Simulation summary

When the N–Sn complex (N(i)–Sn(Hf)) in baddeleyite-type HfO2 (charge -3, on the O site with 3 Hf at 2.04 to 2.14 Å) is calculated with r2SCAN (remark: such values missed their lab check), the initial-state O 1s BE shift vs. pristine bulk (one atom, 1.7 Å from defect center) is -1.43 eV, the initial-state O 1s BE shift vs. pristine bulk (one atom, 2.3 Å from defect center) is -0.60 eV, the initial-state O 1s BE shift vs. pristine bulk (one atom, 2.4 Å from defect center) is -0.51 eV, the initial-state O 1s BE shift vs. pristine bulk (one atom, 2.7 Å from defect center) is -0.48 eV, the initial-state O 1s BE shift vs. pristine bulk (one atom, 2.9 Å from defect center) is -0.73 eV and the initial-state O 1s BE shift vs. pristine bulk (one atom, 3.1 Å from defect center) is -0.81 eV. We ran r2SCAN on the H–Ga complex (H(i)–Ga(Si)) in α-quartz SiO2 (charge 0) (remark: such values missed their lab check) and found that its initial-state O 1s BE shift vs. pristine bulk (one atom, 1.0 Å from defect center) is 1.72 eV, its initial-state O 1s BE shift vs. pristine bulk (one atom, 1.9 Å from defect center) is -0.67 eV, its initial-state O 1s BE shift vs. pristine bulk (one atom, 2.5 Å from defect center) is -0.70 eV, its initial-state Si 2p BE shift vs. pristine bulk (one atom, 2.6 Å from defect center) is 0.55 eV, its initial-state O 1s BE shift vs. pristine bulk (one atom, 2.6 Å from defect center) is -0.65 eV and its initial-state O 1s BE shift vs. pristine bulk (one atom, 3.1 Å from defect center) is 0.46 eV. When a Pd substitutional on Al (Pd(Al)) in α-Al2O3 (charge -3) is calculated with r2SCAN (remark: such values missed their lab check), the initial-state O 1s BE shift vs. the perfect crystal (avg. of 3 atoms, 2.1 Å from defect center) is -2.02 eV, the initial-state O 1s core-level binding energy shift relative to the pristine crystal, averaged over 3 atoms at 2.8 Å from the defect center (lower value of 2 inequivalent site types at that distance) is -2.15 eV, the mean O 1s BE shift vs. defect-free bulk in the initial-state approximation (3 atoms 2.8 Å from the defect centre, higher-valued of 2 groups at this distance) is -1.02 eV and the initial-state O 1s BE shift vs. pristine bulk (one atom, 4.2 Å from defect center) is -1.56 eV.